According to PBEsol ΔSCF on r2SCAN+rVV10 geometries, a surface Ta atom (bonded to 5 N, and to N of the adsorbate; 0.4 Å below the adsorbate-free surface's top heavy atom; one of 2 alike) beside intact adsorbed W(NtBu)2(NMe2)2 on distorted, bare (100) slab of cubic TaN (coverage 0.65 per nm²) (remark: its lab check passed, but had no case like this; the thin slab distorts; the surface is metastable, as it has a lower form; the slab is probably too thin, so it may be 0.4 eV off; at best metastable, as a reacted form is lower; a bond of the surface opens) has a ΔE<sub>B</sub>(Ta 4f7/2) relative to the substrate line of -0.21 eV.